Calculations on ZnSnAsP [Cc] with WC (remark: doubtful: it includes the strain energy of another functional's geometry) yield a formation energy of -0.17 eV per atom.
With HSE06@PBE, we obtain for a sheet of ZrSSe [P3m1] (3 layers) (remark: doubtful) an electron affinity of 4.92 eV.